{"formula": "HfGa4C4", "sg": "P-3m1", "xc": "r2SCAN meta-GGA", "modulus of rigidity [GPa]": 119, "modulus of elasticity in tension [GPa]": 288}
{"formula": "LiCa3Ga3", "sg": "C2/m", "xc": "r2SCAN meta-GGA", "modulus of rigidity [GPa]": 19, "modulus of elasticity in tension [GPa]": 50}
{"formula": "Mg2ZnN2", "sg": "I4/mmm", "xc": "r2SCAN meta-GGA", "modulus of rigidity [GPa]": 63, "modulus of elasticity in tension [GPa]": 162}
{"formula": "CrYB4", "sg": "Pbam, orthorhombic", "xc": "r2SCAN meta-GGA", "modulus of rigidity [GPa]": 211, "modulus of elasticity in tension [GPa]": 471}